Simulation summary

r2SCAN ΔSCF on r2SCAN+rVV10 geometries gives an O atom (in C8H10O2Ru; bonded to C, and to Ti of the surface; O-C 1.20 Å, O-surface Ti 2.22 Å) of the adsorbed product of the step Ru(dmbd)(CO)3 → Ru(dmbd)(CO)2* + CO* (dmbd = 2,3-dimethylbutadiene) on bare TiN(100) (coverage 0.86 per nm²) (remark: its lab check passed, but had no case like this; the product may have lower forms) an O 1s BE (vs. EF, one-point calibration to experiment) of 532.37 eV.
RPBE ΔSCF on r2SCAN+rVV10 geometries gives an O atom (bonded to 3 Ru of the surface; one of 2 alike) of reacted O2 (split into 2 × O (on Ru)) on bare Ru(0001) slab (surface coverage 0.99 nm⁻²) (remark: other products may be lower) an O 1s BE (vs. EF, one-point calibration to experiment) of 530.27 eV.
HSE06 ΔSCF on r2SCAN+rVV10 geometries gives an O atom (bonded to C, and to Zn of the surface; accepting an H bond from O) of intact adsorbed hexafluoroacetylacetone (enol) on clean surface of InGaZnO4 in the amorphous phase (surface coverage 0.86 nm⁻²) (remark: its lab check passed, but had no case like this; one small patch, and a learned potential made the glass; at best metastable, as a reacted form is lower; a bond of the surface opens) a binding energy Eb of the oxygen 1s level with respect to the vacuum level of the surface without adsorbates (calibrated to one measured line) of 538.01 eV and an O 1s chemical shift referenced to the substrate's own O 1s line of 1.97 eV.
r2SCAN ΔSCF on r2SCAN+rVV10 geometries predicts that an O atom (in C3H9HfO3; bonded to C and Hf; one of 3 alike) of the adsorbed product of the step N-H* + Hf(OMe)4 → N-Hf(OMe)3* + MeOH on Si3N4(0001) (β phase, NH2: 6.0 nm⁻², NH: 6.0 nm⁻²) (surface coverage 0.67 nm⁻²) (remark: its lab check passed, but had no case like this; the product may have lower forms) has a binding energy Eb of the oxygen 1s level with respect to the vacuum level of the surface without adsorbates (calibrated to one measured line) of 534.45 eV.